Crystal	Symmetry	System	Theory	Remark	Result
Ir2PdIn3	P4/mmm	-	r²SCAN	-	average volume per atom 17.0 Å³ per atom
In3Sb2	P-3m1	-	WC	doubtful: it includes the strain energy of another functional's geometry	E_f 0.02 eV per atom
CuBSSe	I212121, #24	-	DD-RSH-CAM	-	calculated electronic band gap 2.88 eV
ZnScRbCl6	P312, #149	-	PBEsol	doubtful	electron effective mass 1.70 m₀
AlCoIrTi	F-43m, #216	-	HSE06	-	C44 143.4 GPa; maximum spin magnetic moment on a single atom 1.604 μ_B; ν (Hill average) 0.267; longitudinal sound velocity vl (polycrystalline) 5.896 km s⁻¹; polycrystalline transverse sound velocity 3.324 km s⁻¹; Debye temperature derived from elastic moduli 461.8 K
NbAlBa2O6	Fm-3m, #225	[111] axis strained uniaxially by +2.4%	HSE06+BSE	-	binding energy Eb of the lowest-energy direct exciton 0.756 eV; real part of the complex refractive index at 589 nm with excitonic effects 2.261
AlHg2CuSe4	I-42m, #121	-	r²SCAN	-	highest zone-center phonon frequency of the computed cell 335.4 cm-1
CrTi2	Cmcm, #63	[010] axis strained uniaxially by +2.4%	HISS	without LO-TO splitting	maximum zone-center phonon frequency (no LO-TO splitting) 324 cm-1